Calculations on an ordered monolayer of the carboxylic acid C9H18O2 (R-COOH → RCOO* + ½ H2, R = octyl) on bare Cu(111) (4.55 molecules per nm², 1 per cell) with rev-vdW-DF2 (remark: this kind of calculation missed its lab check; such changes were mostly too negative) yield a work function shift ΔΦ on coating of -1.06 eV.